compound & space group & theory & result \\
\hline
BaSr$_{3}$In$_{4}$ & P4/mmm, #123 & DFT-r2SCAN & bulk resistivity times mean free path along the axis where the product is largest 33.4 ×10⁻¹⁶ Ω m² \\
NiIr$_{3}$Si$_{2}$ & P$\bar{4}$m2, #115 & DFT-r2SCAN & mean net atomic charge of Ni from Bader analysis 0.04 e; mean net atomic charge of Ir from Bader analysis -1.13 e; mean net atomic charge of Si from Bader analysis 1.68 e \\
La$_{3}$AgGa$_{3}$Ge$_{2}$ & P$\bar{6}$2m, #189 & DFT-r2SCAN & spectral width of the indefinite-permittivity range 0.00 eV; absorptive part ε$_{2}$ of the interband dielectric function averaged from 800 to 2500 nm 41 \\
Mn$_{2}$Sb$_{3}$ & R$\bar{3}$c, #167 & DFT-r2SCAN & N(E$_{F}$) with SOC 0.41 per eV per atom \\
Nb$_{2}$Ni$_{2}$GeSi & Pmc2$_{1}$, #26 & DFT-r2SCAN & germanium 4p occupation number per atom 3.1; DOS-weighted average of E − E$_{F}$ over occupied Ge 4p states -4.02 eV; silicon 3p occupation number per atom 3.0; DOS-weighted average of E − E$_{F}$ over occupied Si 3p states -4.05 eV \\
BaCu3V2O8(OH)2 & C2/m & DFT-HSE06 & max. abs. magnetic moment per Cu atom (within atomic spheres) 0.77 Bohr magnetons \\
SrAl2SiS6 & C2/c & r2SCAN+rVV10 & d$_{NN}$(Si–S) 2.12 Å; d$_{NN}$(Al–S) 2.22 Å; d$_{NN}$(Sr–S) 2.96 Å \\
Tl$_{2}$Fe$_{2}$Cl$_{7}$ & Cm, #8 & r2SCAN+U+rVV10 & separation of the two highest valence bands in the VBM spin channel 0.48 eV; ΔE to VB top of opposite spin 0.36 eV \\
C2H7O8P2Yb & P-1 & r2SCAN+rVV10 & Pugh ratio (K/G) 1.85; longitudinal elastic wave velocity (v$_{l}$) 4.39 km s⁻¹; transverse acoustic velocity 2.46 km s⁻¹; v$_{m}$ 2.74 km s⁻¹; T$_{Debye}$ 379 K; minimum lattice thermal conductivity 1.1 W m-1 K-1 \\
Tl2Cd3F8 & C2/m & DFT-r2SCAN & density of states effective mass for electrons 0.61 m0; effective density of states for electrons at T = 300 K 1.2e+19 cm^-3; splitting between the lowest and second-lowest conduction bands 1.63 eV; hole eff. mass 3.7 m0; m*$_{DOS}$,h 6.6 m0; N$_{v}$ at 300 K 4.3e+20 cm^-3 \\
Na2CeCdSe4 & P2/m & r2SCAN+rVV10 shifted to the HSE06 gap & calculated E$_{onset}$ − E$_{g}$ 0.10 eV; optical absorption edge at 10 μm⁻¹ (direct transitions only) 1.93 eV; direct absorption coefficient at 589 nm 15 per μm; ideal solar cell efficiency η (thickness L = 0.5 μm, direct absorption) 28.6 % \\
Zr2Co2Ni & Immm & DFT-r2SCAN & heat of formation -0.21 eV/atom \\
Sr$_{3}$In$_{9}$Sn$_{2}$ & Immm, #71 & DFT-r2SCAN & volumetric mass density 6.29 g/cc \\
Y5ZrZn4 & P4/mmm & DFT-r2SCAN & ħω_p 2.63 eV; Fermi velocity v$_{F}$ (rms) 2.59 ×10⁵ m/s; bulk resistivity × electron mean free path 20.3 ×10⁻¹⁶ Ω m²; minimum plasma energy ħω_p 1.97 eV; largest intraband plasma frequency 2.90 eV; ρλ along the most favorable axis 17.5 ×10⁻¹⁶ Ω m² \\
fcc erbium dihydride & - & DFT-r2SCAN & ħω_p 5.02 eV; Fermi velocity v$_{F}$ (rms) 7.36 ×10⁵ m/s; bulk resistivity × electron mean free path 14.5 ×10⁻¹⁶ Ω m² \\
K2CuFeCl6 & Fm-3m & DFT-HSE06 & calculated bandgap 1.61 eV \\
La$_{3}$Al$_{2}$RhO$_{9}$ & P$\bar{3}$m1, #164 & DFT-r2SCAN & rhodium 4d occupation number per atom 7.2; DOS-weighted average of E − E$_{VBM}$ over occupied Rh 4d states -2.68 eV; oxygen 2p occupation number per atom 5.0; DOS-weighted average of E − E$_{VBM}$ over occupied O 2p states -3.76 eV \\
NiCr$_{2}$GeO$_{6}$ & R3, #146 & r2SCAN+U & nickel 3d occupation number per atom 8.2; DOS-weighted average of E − E$_{VBM}$ over occupied Ni 3d states -2.85 eV; chromium 3d occupation number per atom 4.1; DOS-weighted average of E − E$_{VBM}$ over occupied Cr 3d states -2.11 eV; germanium 4s occupation number per atom 0.6; DOS-weighted average of E − E$_{VBM}$ over occupied Ge 4s states -8.04 eV \\
Hf$_{3}$Rh & P4/mmm, #123 & DFT-r2SCAN & heat of formation -0.45 eV/atom \\
Sc$_{6}$Ni$_{5}$Al & Cmmm, #65 & DFT-r2SCAN & imaginary dielectric function ε$_{2}$ (interband only) at 3 eV 13; imaginary dielectric function ε$_{2}$ (interband only) at 5 eV 8.4 \\
Ag$_{2}$Zn$_{9}$Ga & P4/mmm, #123 & DFT-r2SCAN & CIELAB lightness L* 93; color coordinate a* 4; CIELAB b* 3; CIELAB chroma 5 \\
SrAgSeBr & R$\bar{3}$m, #166 & r2SCAN+rVV10 & distance to the convex hull 36 meV per atom; cohesive energy per atom 3.84 eV/atom; volumetric mass density 5.14 g/cc \\
CrCoIr6 & P-6m2 & DFT-r2SCAN & atomic volume 13.7 Å^3/atom \\
Tb$_{3}$Ir$_{2}$Ge$_{3}$ & Cmcm, #63 & DFT-r2SCAN & ħω_p 2.99 eV; Fermi velocity v$_{F}$ (rms) 4.30 ×10⁵ m/s; bulk resistivity × electron mean free path 25.4 ×10⁻¹⁶ Ω m²; minimum plasma energy ħω_p 2.37 eV; largest intraband plasma frequency 3.95 eV; ρλ along the most favorable axis 16.8 ×10⁻¹⁶ Ω m² \\